First-principles data

formula; case; functional; remark; result
elementary step N2H4* → NH2NH* + H* on CH2CHCH2-covered Ir(211) with 1.8 preadsorbed CH2CHCH2 per nm²; surface cell area 1.09 nm²; r2SCAN+rVV10//rev-vdW-DF2; the same calculation in rev-vdW-DF2 missed its lab check on clean surfaces' barriers; "activation barrier from the adsorbed reactant 0.58 eV; reverse activation barrier from the separately adsorbed products 1.36 eV; energy of the transition state less that on the clean surface, both relative to the gas 0.43 eV"
reaction Ru(Me-amd)2(CO)2* → Ru(CH3NC(CH3)NCH2)(Me-amd)(CO)2* + H* on Ru(0001) precovered with 5.0 O per nm²; 1.59 nm² cell, Me-amd: N,N'-dimethylacetamidinate; r2SCAN+rVV10//rev-vdW-DF2; the same calculation in rev-vdW-DF2 missed its lab check on clean surfaces' barriers; "activation barrier from the adsorbed reactant 0.49 eV; energy of the transition state relative to the gas-phase reactant -4.06 eV; energy of the transition state less that on the clean surface, both relative to the gas 1.01 eV"
reaction Al(CH3)2Cl* → Al(CH3)Cl* + CH3* on Al-terminated θ-CuAl2(001) precovered with 3.8 (Cp) per nm²; surface cell area 1.83 nm²; optB88-vdW//rev-vdW-DF2; "the same calculation in rev-vdW-DF2 missed its lab check on clean surfaces' barriers; the surface itself rearranges; an adsorbed state may be short-lived; the barrier may be far too high, as the path may not begin at the reactant's lowest pose; the layer rearranges into a higher form than its reference, and a lower one may exist; the search may have missed a lower arrangement of the layer"; activation barrier from the adsorbed reactant 1.59 eV
Rh(CH2CHCHCH)* → Rh* + CH2CHCHCH* on the Rh(100) surface; -; RPBE//rev-vdW-DF2; -; activation barrier from the adsorbed reactant 0.44 eV
Si2H6* ⟶ SiH3SiH2* + H* on a 4.0 nm⁻² Cp-precovered, Si-terminated CoSi2(111) surface; surface cell area 1.49 nm²; rev-vdW-DF2; "this method missed its lab check on clean surfaces' barriers; the layer has a lower arrangement that the search missed"; "activation barrier from the adsorbed reactant 1.07 eV; energy of the transition state relative to the gas-phase reactant 0.66 eV"
MoOF4(ads) → MoOF3(ads) + F(ads) on Mo(110) at an O precoverage of 10.7 nm⁻²; surface cell area 1.12 nm²; rev-vdW-DF2; "this method missed its lab check on clean surfaces' barriers; the layer rearranges into a higher form than its reference, and a lower one may exist; an adsorbed state may be short-lived; the layer has a lower arrangement that the search missed"; activation barrier from the adsorbed reactant 0.38 eV
the reaction AlH* → Al* + H* on Al-terminated NiAl(100); -; rev-vdW-DF2; this method missed its lab check; activation barrier from the adsorbed reactant 0.42 eV
RuCl4* → RuCl3* + Cl* step on Al-terminated RuAl(100) at a CH3CH(CH2)CH3 precoverage of 2.8 nm⁻²; surface cell area 1.07 nm²; rev-vdW-DF2; "this method missed its lab check on clean surfaces' barriers; the layer rearranges into a higher form than its reference, and a lower one may exist"; activation barrier from the adsorbed reactant 0.55 eV
AlHCl2* → AlHCl* + Cl* on Al/Cu-terminated η2-CuAl(001) (axes b < c < a); -; optB88-vdW//rev-vdW-DF2; the same calculation in rev-vdW-DF2 missed its lab check; "activation barrier from the adsorbed reactant 0.36 eV; energy of the transition state relative to the gas-phase reactant -1.79 eV"
the reaction SiH3N(CH3)2* → N(CH3)2* + SiH3* on Si-terminated Mo3Si(110) precovered with 8.9 Cl per nm²; 1.35 nm² cell; optB88-vdW//rev-vdW-DF2; "the same calculation in rev-vdW-DF2 missed its lab check on clean surfaces' barriers; the surface itself rearranges; the layer rearranges into a higher form than its reference, and a lower one may exist"; "activation barrier from the adsorbed reactant 3.11 eV; energy of the transition state relative to the gas-phase reactant 2.57 eV"
reaction Zr(CH3)2Cp2* → Zr(cyclo[CCHCHCHCH])(CH3)2(Cp)* + H* on Si-terminated ZrSi2(021) (axes c < a < b); -; r2SCAN+rVV10//rev-vdW-DF2; "the same calculation in rev-vdW-DF2 missed its lab check; a lower path, on which other bonds change too, may exist"; "activation barrier from the adsorbed reactant 1.24 eV; energy of the transition state relative to the gas-phase reactant -0.18 eV"
the reaction CHCHC* → CCHC* + H* on Si-terminated HfSi(210) (axes b < c < a); -; optB88-vdW//rev-vdW-DF2; the same calculation in rev-vdW-DF2 missed its lab check; activation barrier from the adsorbed reactant 1.28 eV